{"formula": "PtAuGa2", "case": "(110) film, about 9 Å thick (on the ordered crystal's own axes), with Al for the outermost Ga", "xc": "HSE06", "theoretical band gap [eV]": 0.00}
{"formula": "LaRh2B2N (1 0 0)", "sg": "I4/mmm", "case": "3.9 Å slab", "xc": "r2SCAN+rVV10", "remark": "doubtful: the gap is so narrow that the bands may be crossed or inverted", "theoretical band gap [eV]": 0.09}
{"formula": "TiPd7Cu4", "sg": "P-3m1", "xc": "r2SCAN", "theoretical band gap [eV]": 0.00}
{"formula": "RbYTlInI6", "sg": "R3", "xc": "HSE06", "theoretical band gap [eV]": 3.53}